First-principles data

compound, symmetry, functional, bulk modulus B_0 [GPa]
NaSiB6, Imma, r2SCAN+rVV10, 156